Simulation summary

tetragonal Al$_{2}$AsGe (P-4m2, #115) by DFT-r2SCAN -> net magnetic moment 0.00 μB per atom